Simulation summary

Formula; System; Theory; Remark; TS bond length of the new Si-O bond [Å]; TS bond length of the new H-O bond [Å]; TS bond length of the new H-Cl bond [Å]; Transition-state O-H bond length, shorter of the two bonds broken [Å]; Transition-state O-H bond length, longer of the two bonds broken [Å]; TS bond length of the scissile Si-Cl bond [Å]
a-SiO2 (4.1 OH/nm²); "reaction O-SiMe2Cl* + H2O → O-SiMe2(OH)* + HCl (co-reactant's ligand exchange; following O-H* + SiMe2Cl2 → O-SiMe2Cl* + HCl; the grafted Si is bonded to one O of the surface), in-plane supercell area of 1.45 nm²"; r²SCAN+rVV10; one patch of a glass that a learned potential made; 2.02; 1.77; 2.09; 0.98; 0.98; 2.26